Calculated properties

Calculations on InFe$_{6}$Sb in P4/mmm, #123 with PBEsol yield a formation energy of 0.14 eV atom⁻¹.

Calculations on AlCo$_{2}$Ta$_{2}$ in P4/mbm, #127 with TPSS (remark: doubtful: it includes the strain energy of another functional's geometry) yield a formation energy of -0.28 eV atom⁻¹.

Calculations on CuAu$_{2}$Ta in P4/mmm, #123 with PET-OMat-S (machine-learned potential) yield a formation energy of -0.07 eV atom⁻¹.

Calculations on ordered Al$_{0.75}$In$_{0.25}$PS$_{3}$Se in P1, #1 with r2SCAN yield a formation energy of -0.60 eV atom⁻¹.

Calculations on Cd$_{2}$SiGeP$_{3}$Bi in P1, #1 with HSE06 yield a formation energy of -0.06 eV atom⁻¹.

With vdW-DF3-opt2, we obtain for Ti3C2N in Immm (remark: doubtful: it includes the strain energy of another functional's geometry) a formation energy of -1.36 eV atom⁻¹.

Calculations on ordered Nb$_{0.5}$Ta$_{0.5}$TiO$_{4}$ in C222, #21 with LDA (remark: doubtful: it includes the strain energy of another functional's geometry) yield a formation energy of -3.16 eV atom⁻¹.

Calculations on BiZnPd$_{5}$ in P4/mmm, #123 with r²SCAN+rVV10 (remark: doubtful: it includes the strain energy of another functional's geometry) yield a formation energy of -0.29 eV atom⁻¹.